Computed values

Q: What does r²SCAN+U give for NaLiNi(PO4)F (P2_1/c, No. 14)?
A: The electrons per atom (filled shells, F 2p) is 5.8 and the band centre from the valence band top (filled shells, F 2p) is -3.67 eV.

Task: estimate the r²SCAN+rVV10 result for C16H12Cl2O4 (P-1, No. 2).
Answer: electrons per atom (filled shells, C 2p) 2.7, band centre from the valence band top (filled shells, C 2p) -4.58 eV, electrons per atom (filled shells, H 1s) 0.7, band centre from the valence band top (filled shells, H 1s) -5.27 eV, electrons per atom (filled shells, O 2p) 4.5 and band centre from the valence band top (filled shells, O 2p) -3.51 eV

Q: What does r²SCAN+rVV10 give for C14H10O2N4 (P-1, No. 2)?
A: The electrons per atom (filled shells, N 2p) is 3.6 and the band centre from the valence band top (filled shells, N 2p) is -3.81 eV.

Task: estimate the DFT (r2SCAN) result for ordered PbZr0.6Ti0.4O3 (Cm, No. 8).
Answer: electrons per atom (filled shells, Ti 3d) 2.0, band centre from the valence band top (filled shells, Ti 3d) -3.20 eV, electrons per atom (filled shells, O 2p) 4.9 and band centre from the valence band top (filled shells, O 2p) -2.31 eV

Q: What does DFT (r2SCAN) give for ZrCo2Ga5 (I4/mmm, No. 139)?
A: The electrons per atom (filled shells, Zr 4d) is 3.3, the band centre from the Fermi level (filled shells, Zr 4d) is -2.52 eV, the electrons per atom (filled shells, Co 3d) is 8.0, the band centre from the Fermi level (filled shells, Co 3d) is -1.71 eV, the electrons per atom (filled shells, Ga 4s) is 1.0 and the band centre from the Fermi level (filled shells, Ga 4s) is -6.97 eV.

Task: estimate the DFT (r2SCAN) result for Sr2ScPd4Sb3 (P-4m2).
Answer: electrons per atom (filled shells, Sb 5p) 3.9 and band centre from the Fermi level (filled shells, Sb 5p) -3.23 eV

Task: estimate the r²SCAN+rVV10 result for Y7InSe5 (Cmcm, No. 63).
Answer: electrons per atom (filled shells, Se 4p) 4.6 and band centre from the Fermi level (filled shells, Se 4p) -5.11 eV

Task: estimate the DFT (r2SCAN) result for SrAu2Al5 (Immm).
Answer: electrons per atom (filled shells, Au 5d) 9.6, band centre from the Fermi level (filled shells, Au 5d) -6.26 eV, electrons per atom (filled shells, Al 3p) 2.4 and band centre from the Fermi level (filled shells, Al 3p) -3.82 eV

Task: estimate the DFT (r2SCAN) result for K2Ga2As2O (C2/m, No. 12).
Answer: electrons per atom (filled shells, K 3p) 6.0, band centre from the valence band top (filled shells, K 3p) -14.14 eV, electrons per atom (filled shells, Ga 4s) 0.9, band centre from the valence band top (filled shells, Ga 4s) -6.45 eV, electrons per atom (filled shells, Ga 4p) 1.5 and band centre from the valence band top (filled shells, Ga 4p) -4.48 eV

Task: estimate the r²SCAN+rVV10 result for C34H30N4S2 (P-1, No. 2).
Answer: electrons per atom (filled shells, S 3p) 3.7 and band centre from the valence band top (filled shells, S 3p) -4.19 eV

Q: What does DFT (r2SCAN) give for Sr3Mn2N4 (Pnna)?
A: The electrons per atom (filled shells, Mn 3d) is 5.3, the band centre from the valence band top (filled shells, Mn 3d) is -3.09 eV, the electrons per atom (filled shells, N 2p) is 4.5 and the band centre from the valence band top (filled shells, N 2p) is -3.65 eV.

Q: What does r²SCAN+rVV10 give for C34H32N2O4 (P-1, No. 2)?
A: The electrons per atom (filled shells, N 2p) is 3.8 and the band centre from the valence band top (filled shells, N 2p) is -8.19 eV.

Q: What does DFT (r2SCAN) give for Na4Al3Ta(PO4)6 (P1, No. 1)?
A: The electrons per atom (filled shells, O 2p) is 5.1 and the band centre from the valence band top (filled shells, O 2p) is -3.08 eV.

Task: estimate the r²SCAN+rVV10 result for C10H8O2 (P-1, No. 2).
Answer: electrons per atom (filled shells, C 2p) 2.7, band centre from the valence band top (filled shells, C 2p) -4.75 eV, electrons per atom (filled shells, H 1s) 0.7, band centre from the valence band top (filled shells, H 1s) -5.79 eV, electrons per atom (filled shells, O 2p) 4.6 and band centre from the valence band top (filled shells, O 2p) -3.81 eV

Q: What does r²SCAN+rVV10 give for KGdTe4 (P4/nbm)?
A: The electrons per atom (filled shells, K 3p) is 6.0, the band centre from the valence band top (filled shells, K 3p) is -14.59 eV, the electrons per atom (filled shells, Gd 5d) is 2.0, the electrons per atom (filled shells, Gd 4f) is 7.1, the band centre from the valence band top (filled shells, Gd 4f) is -5.83 eV and the electrons per atom (filled shells, Te 5s) is 1.8.

Q: What does DFT (r2SCAN) give for Ti4CoSi (P4/mcc)?
A: The electrons per atom (filled shells, Ti 3d) is 2.9, the band centre from the Fermi level (filled shells, Ti 3d) is -1.39 eV, the electrons per atom (filled shells, Co 3d) is 7.9, the band centre from the Fermi level (filled shells, Co 3d) is -2.16 eV, the electrons per atom (filled shells, Si 3p) is 3.2 and the band centre from the Fermi level (filled shells, Si 3p) is -3.35 eV.

Task: estimate the r²SCAN+rVV10 result for Ba5Sr5Bi6 (Amm2).
Answer: electrons per atom (filled shells, Ba 5p) 6.0, band centre from the Fermi level (filled shells, Ba 5p) -14.25 eV, electrons per atom (filled shells, Bi 6s) 1.8, band centre from the Fermi level (filled shells, Bi 6s) -10.42 eV, electrons per atom (filled shells, Bi 6p) 4.9 and band centre from the Fermi level (filled shells, Bi 6p) -1.93 eV

Q: What does DFT (r2SCAN) give for Nb6Ru5Pt (C2/m, No. 12)?
A: The electrons per atom (filled shells, Nb 4d) is 4.1, the band centre from the Fermi level (filled shells, Nb 4d) is -2.74 eV, the electrons per atom (filled shells, Ru 4d) is 7.3, the band centre from the Fermi level (filled shells, Ru 4d) is -2.77 eV, the electrons per atom (filled shells, Pt 5d) is 8.8 and the band centre from the Fermi level (filled shells, Pt 5d) is -4.41 eV.

Task: estimate the DFT (r2SCAN) result for RaTiGe3O9 (P-6c2, No. 188).
Answer: electrons per atom (filled shells, O 2p) 5.0 and band centre from the valence band top (filled shells, O 2p) -2.21 eV

Task: estimate the DFT (r2SCAN) result for Y5Cu4Au (P4/mmm).
Answer: electrons per atom (filled shells, Y 4d) 2.2, band centre from the Fermi level (filled shells, Y 4d) -2.04 eV, electrons per atom (filled shells, Cu 3d) 9.7, band centre from the Fermi level (filled shells, Cu 3d) -3.12 eV, electrons per atom (filled shells, Au 5d) 9.6 and band centre from the Fermi level (filled shells, Au 5d) -5.17 eV

Task: estimate the DFT (r2SCAN) result for Pd5Ag2Sb (I4/mmm, No. 139).
Answer: electrons per atom (filled shells, Sb 5p) 3.1 and band centre from the Fermi level (filled shells, Sb 5p) -4.96 eV

Q: What does DFT (r2SCAN) give for Ba8RhAu2Sb (P2/m, No. 10)?
A: The electrons per atom (filled shells, Sb 5s) is 1.9, the band centre from the Fermi level (filled shells, Sb 5s) is -8.65 eV, the electrons per atom (filled shells, Sb 5p) is 5.0 and the band centre from the Fermi level (filled shells, Sb 5p) is -1.89 eV.

Q: What does DFT (r2SCAN) give for PbLu2F8 (C2/m)?
A: The electrons per atom (filled shells, Pb 6s) is 1.9, the band centre from the valence band top (filled shells, Pb 6s) is -3.94 eV, the electrons per atom (filled shells, Pb 6p) is 0.6, the band centre from the valence band top (filled shells, Pb 6p) is -2.99 eV, the electrons per atom (filled shells, Lu 5d) is 1.0 and the band centre from the valence band top (filled shells, Lu 5d) is -3.09 eV.

Task: estimate the DFT (r2SCAN) result for LaInAl (Pnma).
Answer: electrons per atom (filled shells, La 5d) 2.2, band centre from the Fermi level (filled shells, La 5d) -1.77 eV, electrons per atom (filled shells, La 4f) 0.1, band centre from the Fermi level (filled shells, La 4f) -1.40 eV, electrons per atom (filled shells, In 5s) 1.0 and band centre from the Fermi level (filled shells, In 5s) -5.94 eV